DFT results

HSE06+D3(BJ) gives C3H9In [P4_2/n] a mean electron mass of 1.49 m_e.
MACE-MPA-0 (machine-learned potential) predicts that the Mn-Ir-Pd compound MnIr3Pd [Imm2] (remark: not the ground state; without LO-TO splitting) has a top optical phonon of 209 cm-1.
r2SCAN gives Ba3WN3 (barium tungsten nitride) [Cmcm] a volume of 22.6 Å³/atom.
HSE06+D3(BJ) gives HfZrTaSe6 (hafnium zirconium tantalum selenide) [Cm] an energy of formation of -1.29 eV/atom.